Calculations on C4H10N2O4 (No. 19) (under 8 GPa) with rVV10 yield a minimum optical phonon frequency ω_min at the Γ point (imaginary modes negative) of 52.76 cm^-1. Calculations on YBO2Se (No. 36) with PBEsol yield a minimum optical phonon frequency ω_min at the Γ point (imaginary modes negative) of 76.10 cm^-1. With r2SCAN+D3(BJ), we obtain for S (No. 139) (under 2 GPa) a minimum optical phonon frequency ω_min at the Γ point (imaginary modes negative) of 199.5 cm^-1. Calculations on LaOs2Ga2C (No. 123) with HSE06 yield a minimum optical phonon frequency ω_min at the Γ point (imaginary modes negative) of 91.35 cm^-1. Calculations on BeCd5S4Te2 (P3m1) with PBEsol yield a minimum optical phonon frequency ω_min at the Γ point (imaginary modes negative) of 23.38 cm^-1. Calculations on ordered AlP0.875As0.125 (No. 42) with MACE-MPA-0+D3(BJ) (machine-learned potential) yield a minimum optical phonon frequency ω_min at the Γ point (imaginary modes negative) of 105.3 cm^-1. With PET-OMat-S (machine-learned potential), we obtain for Ti2Pt3Rh3 (No. 166) a minimum optical phonon frequency ω_min at the Γ point (imaginary modes negative) of 82.47 cm^-1. With LDA, we obtain for SbInF6 (R-3) (remark: doubtful: it relaxed to a cell whose proportions differ from the given one's by over 8%) a minimum optical phonon frequency ω_min at the Γ point (imaginary modes negative) of 21.94 cm^-1.